We ran DD-PBE0 on HSE06 geometries on the Sc-Ca pair (Sc$_{\mathrm{Ga}}$–Ca$_{\mathrm{Ga}}$) in gallium nitride (charge +1, spin 1, about Cs symmetry, nucleus: Ga with 4 N at 1.91 to 1.99 Å, 1.99 Å from the atom with the most spin, mean of 2 alike) and found that its C$_{Q}$(⁶⁹Ga) is 24.6 MHz and its net spin within the atom's Voronoi cell is -0.005 electrons.